Calculated properties

1. monoclinic HfO2 (P21/c), Sc on Hf's site next to Si on Hf's site, in its lowest form at each charge: r2SCAN (remark: the supercell may bias an open shell's anisotropy; not checked against measurements) lowest principal value of the elastic dipole tensor for q = -2, EF = E_VBM (positive = expansive) -1.2 eV, elastic dipole P_mid (intermediate eigenvalue, positive for outward expansion of the crystal), charge -2, EF = VBM 5.3 eV, highest elastic dipole principal value for the defect with charge -2, Fermi level at the top of the valence band (expansion positive) 12.8 eV